Calculated properties

Task: estimate the PBEsol result for SrBaTi₂O₆ (space group No. 123) (+2% (001) biaxial strain, out-of-plane dimension fixed) (remark: doubtful).
Answer: reciprocal of the direction-averaged inverse hole effective mass 1.208 m₀ and elastic strain energy 12.51 meV/atom

Q: What does LDA give for ordered W₀.₂₅Mo₀.₇₅S₂ (space group No. 44) ((010) biaxial strain, ε = -1.2%)?
A: The reciprocal of the direction-averaged inverse hole effective mass is 0.727 m₀.

Q: What does r2SCAN give for Ga3AlN4 (space group C2/m) (on the lattice of Sc3AlN4)?
A: The reciprocal of the direction-averaged inverse hole effective mass is 0.817 m₀.

Q: What does r2SCAN give for a two-dimensional (2D) nanosheet of CdMnCl₄ (uniaxial ΔL/L_0 = +2% along the in-plane direction orthogonal to a shortest lattice vector) (remark: doubtful)?
A: The reciprocal of the direction-averaged inverse hole effective mass is 1.394 m₀.

Q: What does SCAN give for ordered Si₀.₅Ge₂.₅N₄ (space group No. 6) ((001) biaxial strain, ε = +1.5%) (remark: doubtful)?
A: The reciprocal of the direction-averaged inverse hole effective mass is 1.463 m₀.

Q: What does PBE give for NaLiTa₂O₆ (space group No. 155) (+3% strain applied along the [11̄00] axis) (remark: doubtful)?
A: The reciprocal of the direction-averaged inverse hole effective mass is 2.943 m₀.

Task: estimate the GLLB-SC result for In₂GaP₃ (space group No. 156) (+0.75% strain applied along the [0001] axis).
Answer: reciprocal of the direction-averaged inverse hole effective mass 0.202 m₀

Q: What does PBEsol give for Hf₂GeSiO₈ (space group No. 115) (remark: doubtful)?
A: The reciprocal of the direction-averaged inverse hole effective mass is 2.507 m₀.